First-principles data

compound  space group  system  method  remark  net spin magnetic moment per cell [μ_B]  maximum atom-resolved spin moment [μ_B]
CaMg<sub>6</sub>O<sub>8</sub>V  P4/mmm  neutral vacant Mg site (Va<sub>Mg</sub>) (site 2 of 3), 32 atoms/cell  DFT (PBEsol)  -  4  1.521
CrKO<sub>2</sub>  P6<sub>3</sub>/mmc  neutral vacant Cr site (Vac<sub>Cr</sub>), 32 atoms/cell  vdW-DF-cx  not the ground state  18  2.729
AlGa<sub>4</sub>In<sub>3</sub>N<sub>8</sub>  R3m  Pb at the In position (Pb<sub>In</sub>) (site 2 of 3), sublattice concentration 1/9  DFT (PBEsol)  doubtful  0.118  0.026
Mo<sub>2</sub>NbO<sub>8</sub>V  Cmmm  neutral vacant O site (Va<sub>O</sub>) (next to 1 Mo, 1 Nb and 1 V), 24 atoms/cell  HSE06 hybrid DFT  not the ground state; doubtful  6  1.942